Simulation summary

Compound, Symmetry, Case, Functional, WF [eV]
Au₅Ag₂Cu, I4/mmm, "(100) facet, 10.0 Å slab", HSE06, 4.65